Zr2PdGa in P4/mmm, No. 123 by DFT (LDA) (remark: doubtful) => mean Fermi velocity 3.550 10⁵ m/s
Cu2HgSnSe2Te2 in Fmm2, -1% uniaxial strain along [010] by hybrid DFT (HSE06) (remark: doubtful) => computed smallest direct gap 0.231 eV
MgCrO4 in Cmcm, No. 63 by AM05 => formation energy -2.19 eV per atom [experiment: MgCrO4 (phase not stated): formation enthalpy = -318.3 kcal/mol]
TaMoB2 in Amm2, No. 38 by r2SCAN+SOC => formation energy -0.71 eV per atom
NaKInGaF6 in F-43m by DFT (r2SCAN) => density 4.175 g/cm³, mean distance to the nearest neighbour 2.144 Å, lattice constant a 8.309 Å, mean distance from In to its 12 nearest neighbours 2.943 Å, mean distance from K to its 12 nearest neighbours 2.943 Å
InSiS3 in P-31m by DFT (r2SCAN) (remark: doubtful: it includes the strain energy of another functional's geometry) => formation energy -0.73 eV per atom
RbCuS in Cmcm, No. 63 by MS-PBEl => volume 35.7 Å³ per atom
CdAg2ZrS4 in I-4 by PET-OMat-S (machine-learned potential) => volume 25.1 Å³ per atom